Calculated properties

crystal	system	functional	remark	result
TiN (100), bare	reaction [C4H12NSi]* + Zr(NMe2)4 → NMe2* + [C4H12NSi]Zr(NMe2)3* (Zr(NMe2)4 = tetrakis(dimethylamido)zirconium) at a full inhibitor layer of bis(dimethylamino)dimethylsilane (bound by SiMe2(NMe2)2 → SiC4H12N* + C2H6N*; 1.1 per nm²), 1.78 nm² of surface per supercell	optB88-vdW//r2SCAN+rVV10	not checked against measurements; a higher saddle may lie on the way; from a constrained structure, not a true saddle	transition-state energy relative to the separated reactants 2.00 eV; transition-state energy relative to the adsorbed state 3.01 eV
amorphous SiO2 surface bearing 4.1 OH groups per nm²	reaction O-H* + RuO4 → O-RuO3(OH)* at a full inhibitor layer of trimethoxy(phenyl)silane (bound by SiPh(OMe)3 + H* → SiC8H11O2* + CH4O; 2.1 per nm²), less one molecule per cell,, 1.45 nm² of surface per supercell	r2SCAN+rVV10	not checked against measurements; a lower path may exist; one patch of a glass that a learned potential made; the reference layer relaxed to a lower form; the slab has a lower form	transition-state energy relative to the separated reactants 0.91 eV; transition-state energy relative to the adsorbed state 1.51 eV; increase in TS energy caused by the inhibitor, relative to the uninhibited surface, each at its best site 0.27 eV
amorphous-phase HfAl2O5	reaction Al-O + NH3 → Al-NH2 + H-O of one molecule with one Al-O bond, for one representative 1.82 Å Al–O bond, attacked Al coordinated by 5 O, leaving O by 3 Al, at 98° and 132° to the breaking bond	rev-vdW-DF2 on r2SCAN+rVV10 geometries	barely checked against measurements; a learned potential made the glass; other bonds change too; probably about 0.2 eV too low, to judge by coupled cluster on molecules; the search is unsure in glasses with a metal; the attacked bond doesn't fully break	energy of the transition state with respect to the separated reactants (free molecule and glass) 3.14 eV
amorphous Al2O3 surface bearing 7.2 OH groups per nm²	reaction [C6H6N]* + Mo(cht)(CO)3 → [C6H6N]Mo(cht)(CO)2* + CO (Mo(cht)(CO)3 = tricarbonyl(cycloheptatriene)molybdenum) at a full inhibitor layer of aniline (bound by aniline + OH* → C6H6N* + H2O; 4.5 per nm²), less one molecule per cell,, 1.11 nm² of surface per supercell	rev-vdW-DF2//r2SCAN+rVV10	not checked against measurements; a spectator ligand has slipped on or left its metal; from a constrained structure, not a true saddle; one patch of a glass that a learned potential made; the slab has a lower form	transition-state energy relative to the separated reactants 1.80 eV; transition-state energy relative to the adsorbed state 2.40 eV